Simulation summary

At the HISS level, the As-for-Si substitution at an undercoordinated Si site (three Si–N back bonds, one dangling bond) near the interface in SiO2-capped Si3N4 (6.8 Å into the amorphous Si3N4 from interface 1) (remark: one site in one model; not checked against measurements) shows a passivation reaction energy (negative if exothermic) exchanging atoms with grey As and Si (Fermi level at mid-gap of amorphous Si3N4) of 3.00 eV.